Calculated properties

The (11-20) surface of BAlAsSb (R3m) (3.8-Å-thick slab) was studied in GGA-PBEsol, where its avg. NN distance rNN equals 2.156 Å, its film thickness measured between the outermost atomic centers equals 2.597 Å and its separation of the closest pair of atoms equals 2.021 Å.

The (100) surface of HfTiN (Pmn21) (4.7-Å-thick slab) was studied in GGA-PBEsol, where its avg. NN distance rNN equals 2.011 Å, its film thickness measured between the outermost atomic centers equals 3.048 Å and its separation of the closest pair of atoms equals 1.923 Å.

The (001) surface of TiNiGe (Pnma) (14.1 Å film) was studied in GGA-PBEsol, where its avg. NN distance rNN equals 2.424 Å, its film thickness measured between the outermost atomic centers equals 12.80 Å and its separation of the closest pair of atoms equals 2.308 Å.

Within GGA-PBEsol, the (001) surface of Cs2Te (Pnma) (22.8-Å-thick slab) is found to have an avg. NN distance rNN of 3.692 Å, a film thickness measured between the outermost atomic centers of 20.84 Å and a separation of the closest pair of atoms of 3.587 Å.

A sheet of ordered GeSe0.25S0.75 was studied in GGA-PBE, where its avg. NN distance rNN equals 2.440 Å, its separation of the outermost nuclei along the surface normal equals 2.522 Å, its length of lattice vector a equals 7.540 Å, its cell length b equals 8.690 Å, its mean bond length at the Se site for 3-fold coordination equals 2.599 Å and its mean bond length at the S site for 3-fold coordination equals 2.468 Å.

Within r²SCAN, the (11-20) surface of GaAlAsSb (P3m1) (8.4-Å-thick slab) is found to have an avg. NN distance rNN of 2.480 Å, a film thickness measured between the outermost atomic centers of 7.114 Å and a separation of the closest pair of atoms of 2.405 Å.

The (11-20) surface of CoCuAl3 (P3m1) (4.0-Å-thick slab) was studied in GGA-PBEsol, where its avg. NN distance rNN equals 2.398 Å, its film thickness measured between the outermost atomic centers equals 2.302 Å and its separation of the closest pair of atoms equals 2.353 Å.

Within GGA-PBE, the (110) surface of MgLaHg2 (Fm-3m) (5.3-Å-thick slab) is found to have an avg. NN distance rNN of 3.167 Å, a film thickness measured between the outermost atomic centers of 3.247 Å and a separation of the closest pair of atoms of 3.133 Å.

A (101) film of CuO (approximately 8 Å thick, with Se on the outermost O sites) was studied in GGA-PBEsol, where its avg. NN distance rNN equals 1.966 Å, its separation of the outermost nuclei along the surface normal equals 7.941 Å and its distance from a substituted site to the nearest host atom in the film equals 2.242 Å.

The (001) surface of SnOS (P213) (8.6 Å film) was studied in GGA-PBEsol, where its avg. NN distance rNN equals 2.140 Å, its film thickness measured between the outermost atomic centers equals 8.703 Å and its separation of the closest pair of atoms equals 1.953 Å.

The (010) surface of Al2GeSiO7 (Cm) (3.9 Å film) was studied in GGA-PBEsol, where its avg. NN distance rNN equals 1.756 Å, its film thickness measured between the outermost atomic centers equals 2.922 Å and its separation of the closest pair of atoms equals 1.683 Å.

Within GGA-PBE, the (110) surface of Al3PN2 (Cmc21) (10.1-Å-thick slab) is found to have an avg. NN distance rNN of 1.962 Å, a film thickness measured between the outermost atomic centers of 9.122 Å and a separation of the closest pair of atoms of 1.807 Å.

Within GGA-PBE, the (10-10) surface of ZrNiAl (P-62m) (17.9-Å-thick slab) is found to have an avg. NN distance rNN of 2.568 Å, a film thickness measured between the outermost atomic centers of 16.50 Å and a separation of the closest pair of atoms of 2.449 Å.

Within GGA-PBE, the (001) surface of rock salt ZnO (10.8-Å-thick slab) is found to have an avg. NN distance rNN of 2.150 Å, a film thickness measured between the outermost atomic centers of 8.678 Å and a separation of the closest pair of atoms of 2.131 Å.

The (010) surface of ordered Ta0.5Nb0.5P2 (Cm) (6.5-Å-thick slab) was studied in GGA-PBEsol, where its avg. NN distance rNN equals 2.377 Å, its film thickness measured between the outermost atomic centers equals 4.906 Å and its separation of the closest pair of atoms equals 2.171 Å.

Within GGA-PBE, the (0001) surface of Mg3Au (P63/mmc) (8.6-Å-thick slab) is found to have an avg. NN distance rNN of 2.785 Å, a film thickness measured between the outermost atomic centers of 6.964 Å and a separation of the closest pair of atoms of 2.717 Å.

Within GGA-PBEsol, the (11-20) surface of In2CS (P3m1) (3.8-Å-thick slab) is found to have an avg. NN distance rNN of 2.195 Å, a film thickness measured between the outermost atomic centers of 2.170 Å and a separation of the closest pair of atoms of 2.102 Å.

The (100) surface of HfO2 (P42/nmc) (5.3 Å film) was studied in GGA-PBEsol (remark: doubtful), where its avg. NN distance rNN equals 2.088 Å and its separation of the closest pair of atoms equals 2.042 Å.

The (010) surface of CdAs (Pbca) (11.7-Å-thick slab) was studied in GGA-PBEsol, where its avg. NN distance rNN equals 2.547 Å, its film thickness measured between the outermost atomic centers equals 9.472 Å and its separation of the closest pair of atoms equals 2.456 Å.

Within GGA-PBEsol, the (100) surface of ThCr2Si2-type CeIr2Si2 (8.1-Å-thick slab) is found to have an avg. NN distance rNN of 2.492 Å, a film thickness measured between the outermost atomic centers of 6.552 Å and a separation of the closest pair of atoms of 2.325 Å.

Within GGA-PBE, the (001) surface of Co2AlBi (P21) (10.0 Å film) is found to have an avg. NN distance rNN of 2.421 Å, a film thickness measured between the outermost atomic centers of 10.23 Å and a separation of the closest pair of atoms of 2.271 Å.

The (100) surface of ordered W0.5Mo0.5C (Imm2) (8.8-Å-thick slab) was studied in GGA-PBE, where its avg. NN distance rNN equals 2.132 Å, its film thickness measured between the outermost atomic centers equals 7.122 Å and its separation of the closest pair of atoms equals 2.034 Å.

Within GGA-PBEsol, the (010) surface of TaNbAsP (Imm2) (5.1-Å-thick slab) is found to have an avg. NN distance rNN of 2.499 Å, a film thickness measured between the outermost atomic centers of 3.397 Å and a separation of the closest pair of atoms of 2.444 Å.

Within GGA-PBEsol, the (110) surface of tetragonal GeS2 (I-42d) (5.9-Å-thick slab) is found to have an avg. NN distance rNN of 2.141 Å, a film thickness measured between the outermost atomic centers of 5.998 Å and a separation of the closest pair of atoms of 2.037 Å.

Within GGA-PBEsol, a (110) film of AuIn2 (about 9 Å thick, with Pt for the outermost Au) is found to have an avg. NN distance rNN of 2.735 Å, a separation of the outermost nuclei along the surface normal of 6.952 Å and a distance from a substituted site to the nearest host atom in the film of 2.675 Å.

The (100) surface of YTaGa6 (I4mm) (10.0-Å-thick slab) was studied in GGA-PBE, where its avg. NN distance rNN equals 2.786 Å, its film thickness measured between the outermost atomic centers equals 8.837 Å and its separation of the closest pair of atoms equals 2.630 Å.

Within GGA-PBE, the (11-20) surface of ordered Sc0.5Al0.5N (R-3m) (9.2-Å-thick slab) is found to have an avg. NN distance rNN of 1.996 Å, a film thickness measured between the outermost atomic centers of 7.767 Å and a separation of the closest pair of atoms of 1.920 Å.

Within GGA-PBEsol, the (110) surface of fluorite-type Al2Cu (Fm-3m) (6.1-Å-thick slab) is found to have an avg. NN distance rNN of 2.466 Å, a film thickness measured between the outermost atomic centers of 4.021 Å and a separation of the closest pair of atoms of 2.465 Å.

Within GGA-PBE, the (001) surface of Cd (Fm-3m) (11.3-Å-thick slab) is found to have an avg. NN distance rNN of 3.185 Å, a film thickness measured between the outermost atomic centers of 9.326 Å and a separation of the closest pair of atoms of 3.182 Å.

The (110) surface of CoRuGeSi (P4mm) (4.4 Å film) was studied in GGA-PBEsol, where its avg. NN distance rNN equals 2.344 Å, its film thickness measured between the outermost atomic centers equals 2.754 Å and its separation of the closest pair of atoms equals 2.215 Å.

Within GGA-PBE, the (100) surface of LaSi2NbO8 (I-4m2) (3.5-Å-thick slab) is found to have an avg. NN distance rNN of 1.732 Å, a film thickness measured between the outermost atomic centers of 2.612 Å and a separation of the closest pair of atoms of 1.616 Å.

Within GGA-PBEsol, a sheet of HfZr2SeS5 is found to have an avg. NN distance rNN of 2.548 Å, a separation of the outermost nuclei along the surface normal of 3.069 Å, a length of lattice vector a of 6.297 Å, a cell length b of 10.91 Å, a mean bond length at the Hf site for 6-fold coordination of 2.553 Å and a mean bond length at the Zr site for 6-fold coordination of 2.569 Å.